NaNbO$_{2}$ [P3m1] by PBE -> cell length a 2.951 angstrom, unit-cell edge length c 12.34 angstrom, density 5.277 g/cm³, avg. NN distance r$_{NN}$ 2.169 angstrom, minimum pair distance r$_{min}$ around Nb sites 2.114 angstrom
BaTaO$_{3}$ [Pm-3m] by PBEsol -> cell length a 4.083 angstrom, density 8.935 g/cm³, avg. NN distance r$_{NN}$ 2.211 angstrom